Simulation summary

We ran r2SCAN meta-GGA on the (010) face of scrutinyite (lead dioxide) (top layer 2 O, then Pb) and found that its direction-averaged surface stress (tensile positive) is 1.9 N/m.